First-principles data

HfZnGa11As13 (P1) | r2SCAN+rVV10 | calculated electronic band gap: 1.35 eV
lead metagermanate (R-3) | HSE | calculated electronic band gap: 4.12 eV; vs measured: PbGeO3 (phase not stated): optical gap = 3.94 eV (powder, nanostructure, flower-like microstructures of nanorods 100-300 nm wide, optical absorption edge)
NaLi4Ti10B24 (P6/mmm) | r²SCAN | calculated electronic band gap: 0.00 eV
RbYO2 (P6_3/mmc) | HSE | calculated electronic band gap: 5.41 eV